Computed values

formula & space group & case & theory & result \\
\hline
Ni2AgAl4 & I4mm & - & r²SCAN & density 5.773 g/cc; mean distance to the closest neighbouring atom 2.519 Å; unit cell dimension a 3.129 Å; cell parameter along the c axis 19.58 Å; average Al-site bond length (12 nearest neighbors) 2.736 Å \\
CdSr₂RhO₅ & Immm & (001) in-plane biaxial strain of -2.25%, no out-of-plane cell relaxation & HSE06 & calculated VBM–CBM gap 0.00 eV \\